Calculated properties

Pd4Au (Immm, no. 71), (010)-plane biaxial strain: +1.5% by HSEsol → density of states within about 0.2 eV of the Fermi level 0.874 states/eV per atom, energy relative to the unstrained cell 1.688 meV/atom, mean in-plane stress, positive in tension 1.389 GPa
ordered Nb0.5Ta0.5Mo2 (Cmmm, no. 65) by HSE06 → density of states within about 0.2 eV of the Fermi level 0.343 states/eV per atom
Ca2ZnNi2 (Immm, no. 71), (100)-plane biaxial strain: +0.8% by HSEsol → density of states within about 0.2 eV of the Fermi level 0.373 states/eV per atom, energy relative to the unstrained cell 0.512 meV/atom, mean in-plane stress, positive in tension 0.647 GPa
CoNiSn4 (P4/mmm, no. 123) by HSE06 → density of states within about 0.2 eV of the Fermi level 0.267 states/eV per atom
TiCoSi (P4/nmm, no. 129), 15 GPa by HSE06 → density of states within about 0.2 eV of the Fermi level 0.541 states/eV per atom
PdAl2 (P-62m, no. 189) by GGA-PBEsol → density of states within about 0.2 eV of the Fermi level 0.335 states/eV per atom, energy relative to the Fm-3m structure 7.59 meV/atom
Pd4Se (P-42_1c, no. 114), +2.4% [001] uniaxial strain by AM05 → density of states within about 0.2 eV of the Fermi level 0.455 states/eV per atom, energy relative to the unstrained cell 2.247 meV/atom, uniaxial stress, positive in tension 1.861 GPa
CdCuOS (P4/nmm, no. 129), (100)-plane biaxial strain: -1.5% by HSE06 → density of states within about 0.2 eV of the Fermi level 0.164 states/eV per atom, mean in-plane stress, positive in tension -1.049 GPa
Si2Ge3C (Imm2, no. 44), (001)-plane biaxial strain: -0.5% by SCAN → density of states within about 0.2 eV of the Fermi level 0.028 states/eV per atom
Rb2NaHgF6 (Fm-3m, no. 225) by GGA-PBEsol (remark: doubtful: the average over energy may be far from the value at the Fermi level itself, and can even change the other way) → density of states within about 0.2 eV of the Fermi level 0.834 states/eV per atom
Y4Au3Li (P4/mmm, no. 123) by LDA → density of states within about 0.2 eV of the Fermi level 0.702 states/eV per atom
Hf5Ga2C3 (R-3m, no. 166), 8 GPa by TASK → density of states within about 0.2 eV of the Fermi level 0.197 states/eV per atom
LaCuAlSi2 (I4mm, no. 107), lattice parameters set to LaPtAlSi2 values by r2SCAN+D3(BJ)-ATM → density of states within about 0.2 eV of the Fermi level 0.229 states/eV per atom
ZrVRu2 (P4/mmm, no. 123) by GGA-PBEsol → density of states within about 0.2 eV of the Fermi level 1.258 states/eV per atom, mean Fermi velocity 2.149 10⁵ m/s, shear modulus (Hill average) 57.05 GPa, Young's modulus (Hill average) 157.8 GPa, elastic constant C11 361.0 GPa, elastic constant C12 117.4 GPa
Ba3Al2Zn (P4/mmm, no. 123) by r2SCAN+D4 → density of states within about 0.2 eV of the Fermi level 0.802 states/eV per atom
BaAuGe2 (R-3m) by AM05 → density of states within about 0.2 eV of the Fermi level 0.329 states/eV per atom, mean Fermi velocity 6.730 10⁵ m/s